Calculated properties

At the DFT-r2SCAN level, La3Pd2CuAl3 (P-62m, No. 189) shows a per-atom electron population of the occupied La(5d) states of 2.2, an occupied La 5d band center relative to the Fermi level of -2.28 eV, a per-atom electron population of the occupied La(4f) states of 0.2, an occupied La 4f band center relative to the Fermi level of -1.81 eV, a per-atom electron population of the occupied Pd(4d) states of 9.2 and an occupied Pd 4d band center relative to the Fermi level of -3.47 eV.
At the r2SCAN+rVV10 level, RbAu2P (Cmcm, No. 63) shows a per-atom electron population of the occupied Rb(4p) states of 6.0, an occupied Rb 4p band centre relative to the VBM of -11.46 eV, a per-atom electron population of the occupied Au(5d) states of 9.7, an occupied Au 5d band centre relative to the VBM of -3.88 eV, a per-atom electron population of the occupied P(3p) states of 4.1 and an occupied P 3p band centre relative to the VBM of -3.17 eV.
At the DFT-r2SCAN level, CaLaPd2P2 (P63/mmc, No. 194) shows a per-atom electron population of the occupied La(5d) states of 2.0, a per-atom electron population of the occupied La(4f) states of 0.2, an occupied La 4f band center relative to the Fermi level of -1.84 eV, a per-atom electron population of the occupied Pd(4d) states of 9.3, an occupied Pd 4d band center relative to the Fermi level of -3.32 eV and a per-atom electron population of the occupied P(3p) states of 4.0.
At the r2SCAN+U level, Fe2TiV3(PO4)6 (P1) shows a per-atom electron population of the occupied P(3p) states of 1.0, an occupied P 3p band centre relative to the VBM of -7.06 eV, a per-atom electron population of the occupied O(2p) states of 5.0 and an occupied O 2p band centre relative to the VBM of -4.84 eV.
At the DFT-r2SCAN level, La5Si2Sb (I4/mcm, No. 140) shows a per-atom electron population of the occupied Sb(5s) states of 1.5, an occupied Sb 5s band center relative to the Fermi level of -9.41 eV, a per-atom electron population of the occupied Sb(5p) states of 3.7 and an occupied Sb 5p band center relative to the Fermi level of -2.72 eV.
At the DFT-r2SCAN level, Hf2ZrInC (P4/mmm, No. 123) shows a per-atom electron population of the occupied In(5p) states of 2.5, an occupied In 5p band center relative to the Fermi level of -2.79 eV, a per-atom electron population of the occupied C(2p) states of 3.3 and an occupied C 2p band center relative to the Fermi level of -3.93 eV.
According to DFT-r2SCAN, La11In9Al4 (Cmmm, No. 65) has a per-atom electron population of the occupied In(5p) states of 2.1, an occupied In 5p band center relative to the Fermi level of -1.65 eV, a per-atom electron population of the occupied Al(3p) states of 2.0 and an occupied Al 3p band center relative to the Fermi level of -1.79 eV.
According to r2SCAN+U, CuZnCoF6 (C2/c, No. 15) has a per-atom electron population of the occupied F(2p) states of 5.7 and an occupied F 2p band centre relative to the VBM of -4.30 eV.